Simulation summary

Compound & Symmetry & Case & Functional & Remark & Ionization energy [eV] \\
\hline
Rb2ZrCl4Br2 & C2/m & (010) surface, 10.9 Å film & DFT-HSE06 & - & 7.79 \\
tetragonal Br₅Cs₂MoO & I4mm, No. 107 & (100) surface, d_slab = 15.0 Å & DFT-r2SCAN & - & 5.96 \\
tetragonal Li₂O & P4₂/mnm, No. 136 & (001) surface, d_slab = 4.6 Å & DFT (LDA) & - & 5.01 \\
orthorhombic SeSi & Cmc2₁, No. 36 & atomically thin sheet, layer count 1 & HSE06+D3 & doubtful & 5.04 \\
orthorhombic Al₂As₃B & Imm2, No. 44 & (010) surface, d_slab = 22.8 Å & optPBE-vdW & - & 4.81 \\
ScOI & - & Br substituting for I (2-fold site) in a sheet, 12.5% Br & r²SCAN+SOC & doubtful & 5.94 \\
Cs2MoOCl5 & I4mm & (100) surface, 7.2 Å film & r²SCAN+D3(BJ) & - & 5.92 \\
La2CrO6 & C2/c & (001) surface, 12.0 Å film & BEEF-vdW & - & 5.42 \\